DFT results

surface reaction Al(C2H5)3(a) → Al(C2H5)2(a) + C2H5(a) on Al-terminated Al3Ta(110) with I preadsorbed at 5.0 atoms nm⁻², periodic surface cell of 1.4 square nanometres / harmonic transition-state theory on optB88-vdW//rev-vdW-DF2 (remark: the same calculation in rev-vdW-DF2 missed its lab check on clean surfaces' barriers; an adsorbed state may be short-lived; the saddle has no imaginary mode on a rigid slab; may be too fast, as any rise to the separated fragments isn't counted) / 200 °C forward rate constant, log10(k/s⁻¹): 10.1 / 300 °C forward rate constant, log10(k/s⁻¹): 10.3 / 400 °C forward rate constant, log10(k/s⁻¹): 10.4